First-principles data

compound & symmetry & case & theory & remark & result & experiment \\
\hline
cubic Y2O3 & Ia-3 & B on Y's site, on the 8a site with 6 O neighbours at a mean 2.28 Å & DD-RSH-CAM & the carriers may be the host's own; a charge may not be stable; the host's gap may be too wide & (+3/+4) defect level above the top of the valence band 1.60 eV; (+3/+4) defect level below the bottom of the conduction band 5.48 eV; (+1/+3) defect level above the top of the valence band 1.82 eV; (+1/+3) defect level below the bottom of the conduction band 5.26 eV & - \\
solid MgCl$_2$ & R-3m & etch reaction MgCl2(s) + 2 H2(g) → MgH2(g) + 2 HCl(g) & RPBE//r2SCAN+rVV10 & only r2SCAN+rVV10 has a lab check's verdict & overall reaction energy, normalized per atom removed 5.11 eV & - \\
amorphous In-Ga-Zn-O (In:Ga:Zn = 1:1:2) & - & O atom (bonded to 2 In, 1 Ga and 1 Zn; 3.37 Å from the defect) at an O vacancy holding two H (charge +2; as one H on metal and a hydroxyl; the missing O was bonded to 2 In and 2 Zn; nearest metals Zn at 1.8 Å, In at 2.1 Å, In at 2.4 Å, Zn at 3.0 Å and Ga at 3.4 Å) & LAK on r2SCAN geometries & such values missed their lab check; a learned potential made the glass; the sign means little, as η is near 1 & ¹⁷O NMR quadrupolar coupling parameter C_Q -1.93 MHz & - \\
the gas-phase dissociative ionization e⁻ + WOCl → WO + Cl⁺ + 2 e⁻ & - & - & CCSD(T)//ωB97X-D3(BJ) & not checked against measurements; some of this molecule's thresholds have a large triples correction; a ground state's spin is unsure & reaction threshold energy from thermochemistry at 0 K 17.26 eV & - \\
diamond cubic Si & Fd$\bar{3}$m & Mg$_{\mathrm{i}}$ defect, in its lowest form at each charge & DD-r2SCAN & - & (+1/+2) defect level above the top of the valence band 0.85 eV; pressure dependence of the (+2/+1) level above E$_V$, d(E$_T$ − E$_V$)/dP -10 meV/GPa; pressure coefficient of the depth of the (+2/+1) charge transition level below the conduction band edge -7 meV/GPa & Si (Fd-3m): defect level below the conduction band 107.5 meV (for Mg, double donor, interstitial, neutral Mg0) \\
elementary step TaCl$_5$* → TaCl$_4$* + Cl* on the N-terminated (10$\bar{1}$1) surface of ε-phase TaN & - & - & rev-vdW-DF2 & this method puts whole depositions too far uphill & reaction energy at infinite separation of the adsorbed species -1.78 eV & - \\
zinc-blende InP & F-43m & N on P's site next to a vacancy of P, charge +3, Cs symmetry, local vibrational mode: the highest of 3, mainly a stretch of In-N & HSE06 at r2SCAN's lattice & - & harmonic mode frequency ω (64-site supercell, Brillouin zone sampled at one point) 518 1/cm & - \\
gas-phase dissociative ionization e⁻ + TeH(vinyl) → TeH⁺ + C2H3 + 2 e⁻ & - & - & CCSD(T)//ωB97X-D3(BJ) & not checked against measurements & reaction threshold energy from thermochemistry at 0 K 11.56 eV & - \\